First-principles data

zincblende gallium(III) phosphide (space group F-43m), Hf_Ga, charge +1
functional: r²SCAN
distance from Hf to P (the 4 nearest P): 2.49 Å
stretching force constant between Hf and P (the 4 nearest P): 9.7 eV/Å²